amorphous In-Ga-Zn-O (In:Ga:Zn = 5:1:3), O atom (bonded to 2 In and 2 Zn; 3.88 Å from the defect) at interstitial H (charge -1; as a hydroxyl; nearest metals Zn at 2.4 Å, Zn at 2.4 Å, In at 2.7 Å, In at 2.7 Å and Ga at 2.7 Å) by r2SCAN meta-GGA (remark: not checked against measurements; a learned potential made the glass; it may ionize in a larger cell; metals trap two of the electrons, and in HSE06 such forms are almost never as stable as charge +1; without the cell's charged background, about 0.2 eV higher per unit of positive charge; with the core hole its sign may differ) => initial-state ΔBE(O 1s) vs. the O mean in the defect-free film 0.17 eV, initial-state O 1s core-level shift (CLS) from the same atom's binding energy in the pristine structure -0.18 eV
the gas-phase reaction MoOF4 → MoF4 + O by ωB97M-V//PBE0-D3(BJ) (remark: not checked against measurements; unsure, as CCSD(T) disagrees) => heat of reaction, ΔH, at 298 K 547.1 kJ mol⁻¹
amorphous Al<sub>2</sub>O<sub>3</sub> surface with an OH density of 7.2 nm⁻², reaction O-[C4H12NSi]* + Mo(NtBu)2(NMe2)2 → O-Mo(NtBu)2(NMe2)* + [C4H12NSi]NMe2 (Mo(NtBu)2(NMe2)2 = bis(tert-butylimido)bis(dimethylamido)molybdenum) at a full inhibitor layer of bis(dimethylamino)dimethylsilane (bound by SiMe2(NMe2)2 + H* → SiC4H12N* + C2H7N; 1.8 per nm²), less one molecule per cell,, surface cell area 1.11 nm², p = 10 Pa by transition-state theory on r2SCAN+rVV10 (remark: not checked against measurements; an unconfirmed saddle; crowded by its periodic images; one patch of a glass that a learned potential made; other bonds change too; the slab has a lower form; with estimated vibrations) => log₁₀ of the Arrhenius prefactor for the surface reaction starting from the adsorbed state, in s⁻¹, at 250 °C 8.1, common logarithm of the forward reaction rate coefficient (per second, from the adsorbed state) at 250 °C -7.1
InGaZnO<sub>4</sub> (amorphous, low density, 5.53 g/cm³), O atom (bonded to 1 In, 1 Ga and 1 Zn; 3.73 Å from the defect) at an O vacancy holding one H (charge +1; as H on metal; the missing O was bonded to 3 In and 1 Ga; nearest metals Ga at 1.9 Å, In at 2.3 Å, In at 2.4 Å, In at 2.5 Å and In at 3.0 Å) by r2SCAN meta-GGA (remark: such values missed their lab check; a learned potential made the glass) => nuclear quadrupole coupling constant C_Q of ¹⁷O 5.55 MHz, electric field gradient asymmetry parameter 0.73
gaseous Ga(iPrCp)3 by PBE0-D3(BJ) => dipole moment 0.58 D, HOMO level -5.97 eV, computed HOMO-LUMO separation 5.30 eV, vibrational zero-point energy 1322.3 kJ mol⁻¹, standard molar entropy at 298 K 734 J/(mol K), ω of the strongest IR band (harmonic) 878 cm⁻¹
the reaction Mo(EtCp)2* → Mo(EtCp)* + (EtCp)* on Mo(110) by harmonic transition-state theory on r2SCAN+rVV10//rev-vdW-DF2 (remark: the same calculation in rev-vdW-DF2 missed its lab check on barriers) => log10 of the rate constant of the forward reaction in s⁻¹ at 200 °C 6.5, log10 of the rate constant of the forward reaction in s⁻¹ at 300 °C 7.6, log10 of the rate constant of the forward reaction in s⁻¹ at 400 °C 8.5, log10 of the reverse reaction rate per site in s⁻¹ at unit coverages and 300 °C 7.3
pseudomorphic Re on bare cubic TaN(100), 2 monolayers by r2SCAN+rVV10 (remark: includes a change of the substrate itself; a form with a torn or sheared substrate is lower; a soft, vacancy-free slab, unlike the real crystal; the slab's layers can slide, which moves energies by 0.2 eV) => E<sub>vac</sub> − E<sub>F</sub> 4.69 eV, shortest distance between the first layer and substrate N atoms 2.15 Å, q<sub>Bader</sub> per atom (first layer) -0.05 e, surface-layer spin moment per atom, magnitude, from Hirshfeld analysis 0.00 μB, d-band center (ε<sub>d</sub>) of the topmost layer relative to E<sub>F</sub> -0.90 eV
isolated Cu atom adsorbed on the basal plane of single-layer 1T-PtSe<sub>2</sub> by HSE06//r2SCAN+rVV10 (remark: the same calculation in r2SCAN+rVV10 missed its lab check on barriers; may depend on the cell and k-mesh) => minimum activation energy for surface diffusion by hopping 0.137 eV